r²SCAN run on 1L-SnS (SnS-type), with -2% strain applied along zigzag at constant armchair lattice parameter, initialized polar and then relaxed (remark: not checked against measurements) finished: armchair lattice constant = 4.485 Å, zigzag-direction cell parameter = 3.868 Å, distance between the top and bottom atomic planes = 2.97 Å, polar metal displacement (armchair direction) = 0.499 Å, 2D in-plane polarisation = 396 pC/m, Z_eff per metal atom over its polar displacement = 4.3 e
LDA run on an SnS-type monolayer of SnSe, at +2% biaxial strain, relaxed from a polar start (remark: not checked against measurements) finished: armchair lattice constant = 4.281 Å, zigzag-direction cell parameter = 4.282 Å, distance between the top and bottom atomic planes = 2.68 Å, polar metal displacement (armchair direction) = 0.182 Å, 2D in-plane polarisation = 166 pC/m, Z_eff per metal atom over its polar displacement = 5.2 e
r²SCAN run on monolayer of GeS isostructural with SnS, with +4% strain applied along zigzag at constant armchair lattice parameter, initialized polar and then relaxed (remark: not checked against measurements) finished: armchair lattice constant = 4.690 Å, zigzag-direction cell parameter = 3.677 Å, distance between the top and bottom atomic planes = 2.58 Å, polar metal displacement (armchair direction) = 0.759 Å, 2D in-plane polarisation = 518 pC/m, Z_eff per metal atom over its polar displacement = 3.7 e